First-principles data

Compound & Symmetry & Method & E_form [eV/atom] & experimental value \\
\hline
ScTi14Re5OsB18 & Amm2 & DFT (PBEsol) & -0.89 & - \\
ordered Hf1.5Zr1.5Os & P4/mmm & DFT (r2SCAN) & -0.35 & - \\
Sc2Ti5B8C3 & P-3m1 & r2SCAN+rVV10 & -1.02 & - \\
TiTa3V8B8C4 & Cmmm & DFT (PBEsol) & -0.83 & - \\
MgTa4N3 & P-1 & DFT (r2SCAN) & -1.00 & - \\
hexagonal WC & P-6m2 & DFT (r2SCAN) & -0.18 & formation enthalpy = -0.197 eV/atom (hexagonal) \\
CdIn2GeN4 & I-42m & DFT (r2SCAN) & -0.09 & - \\
SrGe2As2 & P42mc & DFT (r2SCAN) & -0.56 & - \\
Ca(BF4)2 & P4/nnc & DFT (r2SCAN) & -3.45 & - \\
D022 TaAl3 & I4/mmm & DFT (r2SCAN) & -0.37 & formation enthalpy = -95.3 kJ/mol (298 K, Knudsen effusion mass spectrometry) \\
Al28Ta3O45 & P321 & DFT (r2SCAN) & -3.14 & - \\
Al5TiO9 & P-1 & DFT (r2SCAN) & -3.26 & - \\
YPd2O4 & I41/a & DFT (r2SCAN) & -1.81 & - \\
wurtzite CdS & P63mc & r2SCAN+rVV10 & -0.79 & formation enthalpy = -144 kJ/mol (298 K) \\
Y3Pa4C10 & C2/m & DFT (r2SCAN) & -0.42 & - \\
Ta2Si & I4/mcm & DFT (r2SCAN) & -0.61 & formation enthalpy = -125.6 kJ/mol (tetragonal) \\